Computed values

MACE-MPA-0 (machine-learned potential) predicts that a zirconium substitutional on aluminum (Zr_{Al}) in tetragonal Pt3Al in No. 127 (site fraction 1/8) has a substitution energy of -1.22 eV.
TASK predicts that SbAsTe3 in Pnma has a hole mass (harmonic mean over directions) of 0.277 m_e.
TASK predicts that a cadmium substitutional on indium (Cd_{In}) (site 4 of 4) in trigonal ScIn4AlN6 in No. 156 (site fraction 1/16) (remark: doubtful: the moment doesn't fit the electron count, so bands are partly filled on this k-mesh) has a net spin moment of the cell of 0.750 μB and a largest spin moment on one atom of 0.182 μB.
r²SCAN gives the (110) surface plane of cubic RhAsS in No. 198 (film thickness 8.1 Å) a mean distance to the nearest neighbour of 2.322 Å, a distance between the film's outermost nuclei of 7.888 Å and a shortest distance between two atoms of 2.221 Å.